{"formula": "Os(10-10)/1L-HfSe2", "xc": "r2SCAN+rVV10", "unrelaxed work of separation [J/m²]": 1.310, "spacing [Å]": 2.267, "work function of the contact [eV]": 5.123, "change of vacuum level on adding the sheet [eV]": -0.216}
{"formula": "Ni(110)/1L-arsenene", "xc": "r2SCAN+rVV10", "remark": "the sheet didn't stay whole", "unrelaxed work of separation [J/m²]": 4.918, "spacing [Å]": 1.296, "work function of the contact [eV]": 4.377, "change of vacuum level on adding the sheet [eV]": 0.527}